Calculated properties

| formula | symmetry | method | result |
|---|---|---|---|
| Mg4NiRh | P4/mmm | DFT (r2SCAN) | electric field gradient Vzz at Ni -2.74 ×10²¹ V/m²; EFG asymmetry parameter η at the Ni site 0.00; modulus of the nickel nuclear quadrupole coupling e²Qq/h 10.7 MHz; highest-frequency Ni NQR line 5.37 MHz; electric field gradient Vzz at Rh 4.77 ×10²¹ V/m²; EFG asymmetry parameter η at the Rh site 0.00 |
| TbRhGe2 | Immm | DFT (r2SCAN) | electric field gradient Vzz at Rh -6.82 ×10²¹ V/m²; EFG asymmetry parameter η at the Rh site 0.79 |
| K2TlSnBr6 | P21/c | r2SCAN+rVV10 | electric field gradient Vzz at K -0.87 ×10²¹ V/m²; EFG asymmetry parameter η at the K site 0.94; modulus of the potassium nuclear quadrupole coupling e²Qq/h 1.27 MHz; highest-frequency K NQR line 0.724 MHz; electric field gradient Vzz at Tl 2.57 ×10²¹ V/m²; EFG asymmetry parameter η at the Tl site 0.64 |
| ZnSnSi2O6 | C2/c | DFT (r2SCAN) | electric field gradient Vzz at Si -2.41 ×10²¹ V/m²; EFG asymmetry parameter η at the Si site 0.26 |
| Ag2In2SiSe6 | Cc | r2SCAN+rVV10 | electric field gradient Vzz at Si -0.51 ×10²¹ V/m²; EFG asymmetry parameter η at the Si site 0.67 |
| C2H10F7N2Ta | C2/c | r2SCAN+rVV10 | electric field gradient Vzz at N 2.47 ×10²¹ V/m²; EFG asymmetry parameter η at the N site 0.13; modulus of the nitrogen nuclear quadrupole coupling e²Qq/h 1.22 MHz; highest-frequency N NQR line 0.954 MHz; electric field gradient Vzz at Ta -7.92 ×10²¹ V/m²; EFG asymmetry parameter η at the Ta site 0.49 |
| Hf3AlB8 | P6/mmm | DFT (r2SCAN) | electric field gradient Vzz at Al 0.63 ×10²¹ V/m²; EFG asymmetry parameter η at the Al site 0.00; modulus of the aluminum nuclear quadrupole coupling e²Qq/h 2.23 MHz; highest-frequency Al NQR line 0.670 MHz |
| perovskite KZnF3 | Pm-3m | DFT (r2SCAN) | electric field gradient Vzz at K 0.00 ×10²¹ V/m²; electric field gradient Vzz at Zn 0.00 ×10²¹ V/m²; electric field gradient Vzz at F 9.29 ×10²¹ V/m²; EFG asymmetry parameter η at the F site 0.00 |